Simulation summary

With PET-OMat-S+D3(BJ) (machine-learned potential), we obtain for WMoS₂Se₂ [P3m1] a lowest optical-branch frequency at the BZ center (negative for an imaginary mode) of 15.70 cm⁻¹.

With GGA-PBEsol, we obtain for WNi [R-3m] a lowest optical-branch frequency at the BZ center (negative for an imaginary mode) of 108.6 cm⁻¹.

With PET-MAD-S 1.6 (machine-learned potential), we obtain for Li₂InAl [Fm-3m] a lowest optical-branch frequency at the BZ center (negative for an imaginary mode) of 132.1 cm⁻¹.

With PET-OMat-S (machine-learned potential), we obtain for CuMg [Pm-3m] (strained +1.5% in shear between [001] and [110]) a lowest optical-branch frequency at the BZ center (negative for an imaginary mode) of 228.3 cm⁻¹.